DFT results

r²SCAN predicts that VTiC₂ in P6̄m2 has a lowest Γ-point phonon frequency excluding acoustic modes (imaginary reported as negative) of 324.1 1/cm.